Computed values

Crystal  Space group  Case  Functional  Offset Δr(Cl) from the lattice site [angstrom]
copper  No. 225  complex of an interstitial B atom and a substitutional Cl_Cu defect, cell with 108 lattice sites, defect–defect distance 3.97 Å, 1 bridging host atom, B 6-fold coordinated to Cu  r2SCAN  0.22